hafnium triiodide in P6_3/mcm, r2SCAN structure by HSE06 + Boltzmann transport with a constant mean free path (remark: not checked against measurements; without dispersion, so weakly bound layers or chains may lie too far apart; this method found a gap on its coarse mesh, which may be false) -> transverse orbital magnetoresistance Δρ/ρ (averaged over three axes, with field times mean free path at 100 T nm) 0.74 %, transverse orbital magnetoresistance Δρ/ρ (averaged over three axes, with field times mean free path at 1000 T nm) 41 %, longitudinal orbital magnetoresistance Δρ/ρ (averaged over three axes, with field times mean free path at 100 T nm) 0.21 %, longitudinal orbital magnetoresistance Δρ/ρ (averaged over three axes, with field times mean free path at 1000 T nm) 14 %
bare W(110) surface, Si2Cl6 adsorbed on a full inhibitor layer of (dimethylamino)trimethylsilane (bound by SiMe3(NMe2) → SiC5H14N* + ½ H2; 2.0 per nm²), less one molecule per cell,, 1.48 nm² cell by r2SCAN+rVV10 -> shortest distance from the molecule's Cl to the surface's W 3.22 Å, height of the precursor's Si above the undisturbed layer's top heavy atom -0.2 Å, net Bader charge of the adsorbed molecule -0.14 e
surface decomposition of Mo(OH)* to MoO* + H* on the Si termination of tetragonal-phase MoSi2(112) by optB88-vdW//rev-vdW-DF2 (remark: this method puts whole depositions too far uphill) -> reaction energy (each species adsorbed separately) -0.39 eV
gas-phase ion-pair formation e⁻ + GeMe(CF3) → Ge(CF3)⁺ (rearranged) + CH3⁻ + e⁻ by CCSD(T)//ωB97X-D3(BJ) (remark: not checked against measurements) -> thermochemical threshold energy at 0 K 10.07 eV
amorphous In-Ga oxide (In:Ga = 3:1), O atom (bonded to 3 In; 2.96 Å from the defect) at an O vacancy (charge 0; the missing O was bonded to 3 In; nearest metals In at 1.7 Å, In at 2.0 Å, In at 2.1 Å, In at 3.7 Å and In at 3.7 Å) by LAK on r2SCAN geometries (remark: such values missed their lab check; a learned potential made the glass; the structure isn't a minimum in HSE06; it may ionize in a larger cell) -> quadrupole coupling C_Q of ¹⁷O 5.16 MHz
gaseous TeMe(CF3), name: methyl(trifluoromethyl)tellurium by B2GP-PLYP-D3(BJ)//ωB97X-D3(BJ) (remark: not checked against measurements) -> vertical ionization energy 8.73 eV, adiabatic ionization energy 8.59 eV, adiabatic electron affinity 0.44 eV, anion vertical detachment energy 1.59 eV
polar orthorhombic HfO2 (space group Pca2_1) with 3.12% of the cations replaced by Gd and 3.12% by Nb, stress-free, one quasi-random Hf30GdNbO64 cell, uniform polarization reversal through the tetragonal structure by r2SCAN+rVV10 (remark: not checked against measurements) -> switching barrier 74.2 meV per formula unit, energy of the reversed state relative to the start, with the dopants left in place -2.1 meV per formula unit, spontaneous polarization (half the charge switched along c) 53.9 μC/cm²
gas-phase dissociation C6H5I → C6H4I (SMILES Ic1[c]cccc1) + H, parent molecule: iodobenzene by PBE0-D3(BJ)//ωB97X-D3(BJ) (remark: not checked against measurements) -> bond dissociation energy at 0 K 4.67 eV
amorphous Ga-Zn oxide (Ga:Zn = 2:1), Ga atom (bonded to 5 O and 1 H; to 5 O without the defect; 1.76 Å from the defect) at interstitial H (charge -1; as H on metal; nearest metals Ga at 1.7 Å, Ga at 1.8 Å, Ga at 3.2 Å, Ga at 3.3 Å and Ga at 3.6 Å) by LAK on r2SCAN geometries (remark: such values missed their lab check; a learned potential made the glass; usually not the lowest form at this charge; includes a lasting rearrangement of the glass) -> quadrupole coupling C_Q of ⁷¹Ga 11.2 MHz
gas-phase electron-impact dissociative ionization AlCl2(PH3) + e⁻ → Cl⁺ + AlCl(PH3) + 2e⁻ by CCSD(T)//ωB97X-D3(BJ) (remark: not checked against measurements) -> thermochemical threshold energy at 0 K 16.30 eV
aluminum antimonide in F-43m, Ti on Al's site at the intrinsic stacking fault on (111), charge +1 by PBEsol on rescaled r2SCAN geometries (VASP) (remark: not checked against measurements; uncertain by about 0.005 eV from the potential step across the fault) -> segregation energy (on the site nearest the fault plane, negative if bound, from the side of the polar fault on which the guest's energy is lower) -0.054 eV
CH2CCHCCH2 adsorbed on NiAl(110) exposing both Al and Ni atoms by r2SCAN+rVV10//rev-vdW-DF2 (remark: the same calculation in rev-vdW-DF2 missed its lab check) -> formation energy (against CH4(g) and H2(g)) 6.28 eV
aminated monoclinic HfO2(001), with 3.8 bridging NH2 and 3.8 bridging OH per nm², after adsorbing 3.8 HCl per nm², 1.05 nm² cell by r2SCAN+rVV10 (remark: a rebuilt layer, which a real surface needn't reach; the starting surface has a lower form) -> mean Bader charge before the modification (surface Hf bonded to 1 Cl of the added atoms) 2.68 e, mean Bader charge after the modification (surface Hf bonded to 1 Cl of the added atoms) 2.68 e, mean length of the intact back bonds to N, O before the modification (surface Hf bonded to 1 Cl of the added atoms) 2.130 Å, mean length of the intact back bonds to N, O after the modification (surface Hf bonded to 1 Cl of the added atoms) 2.131 Å
bare Cu(111) surface, reaction [C6H6N]* + HfCp(NMe2)3 → NMe2* + [C6H6N]Hf(C5H5)(NMe2)2 (HfCp(NMe2)3 = (cyclopentadienyl)tris(dimethylamido)hafnium) at a full inhibitor layer of aniline (bound by aniline → C6H6N* + ½ H2; 5.4 per nm²), 1.48 nm² cell, gas at 10 Pa by transition-state theory on optB88-vdW//r2SCAN+rVV10 (remark: not checked against measurements; a surface atom is drawn up, over an unknown barrier; an inhibitor lifts off the surface, over an unknown barrier; from a constrained structure, not a true saddle; the final products' energy is unknown; with estimated vibrations) -> log10 of the net rate per site in s⁻¹, ignoring competing reactions (150 °C) -23.4, log10 of the net rate per site in s⁻¹, ignoring competing reactions (250 °C) -19.4, log10 of the net rate per site in s⁻¹, ignoring competing reactions (350 °C) -16.7
gaseous Ga2(NHtBu)2Cl4, from the crystal with space group P21/c, 2 formula units per primitive cell by rev-vdW-DF2 -> dipole moment 0.00 D, lowest harmonic wavenumber 9 cm-1, mean Ga-Cl bond length 2.165 Å, mean Ga-N bond length 2.005 Å
vapor-phase conversion of BCl3 and SiH2I2 into BCl2I and SiH2ClI by exchange of ligands by ωB97X-D3(BJ) -> activation entropy at 298 K and 1 bar (from separated reactants, singlet path) -171.1 J/(mol K), zero-point contribution to the activation enthalpy (from separated reactants, singlet path) 1.8 kJ/mol